First-principles data

amorphous SiO2 with 4.1 OH per nm², (2,4-dimethylpentadienyl)(ethylcyclopentadienyl)ruthenium adsorbed on a full inhibitor layer of bis(dimethylamino)dimethylsilane (bound by SiMe2(NMe2)2 + H* → SiC4H12N* + C2H7N; 2.1 per nm²), less one molecule per cell,, 1.45 nm² cell
functional: optB88-vdW//r²SCAN+rVV10
remark: not checked against measurements; one patch of a glass that a learned potential made; the reference layer relaxed to a lower form; the slab has a lower form
molecular adsorption energy (negative if bound): -1.19 eV

clean (110) surface of tungsten, tetrakis(tert-butoxo)hafnium adsorbed on a full inhibitor layer of butanethiol (bound by BuSH → C4H9* + S* + ½ H2; 2.7 per nm²), cell footprint 1.48 nm²
functional: optB88-vdW//r²SCAN+rVV10
remark: not checked against measurements; the inhibitors move aside, over an unknown barrier
molecular adsorption energy (negative if bound): -1.29 eV

amorphous Si3N4 with 4.3 NH2 and 4.3 NH per nm², MoCl5 adsorbed on a full inhibitor layer of CF3COOH (bound by CF3COOH + NH2* → C2O2F3* + NH3; 3.4 per nm²), less one molecule per cell,, 1.16 nm² cell
functional: rev-vdW-DF2//r²SCAN+rVV10
remark: not checked against measurements; one patch of a glass that a learned potential made; the slab has a lower form
molecular adsorption energy (negative if bound): -0.88 eV

clean (0001) surface of ruthenium, acetylacetone (enol) adsorbed, cell footprint 1.01 nm²
functional: optB88-vdW//r²SCAN+rVV10
remark: not checked against measurements
molecular adsorption energy (negative if bound): -1.52 eV

clean (100) surface of TiN, (cyclopentadienyl)tris(dimethylamido)hafnium adsorbed, cell footprint 1.16 nm²
functional: RPBE//r²SCAN+rVV10
remark: not checked against measurements; crowded by its periodic images
molecular adsorption energy (negative if bound): 1.68 eV